According to GGA-PBE, Eu₇O₇Br₄ (R3m) has a magnetic moment per atom of 1.1 μB per atom.

According to rev-vdW-DF2, LiBOF₂ (C222₁) has a magnetic moment per atom of 0.0 μB per atom.

According to GGA-PBE, Ta₅RuB₄ (Pmmn) has a magnetic moment per atom of 0.0 μB per atom.

According to r²SCAN, Ca4Ta2O9 (P-3c1) has a magnetic moment per atom of 0.0 μB per atom.